DFT results

[PBE] CaSn3O4, sheet, isotropic in-plane strain of +3% (remark: doubtful): IP = 4.9 eV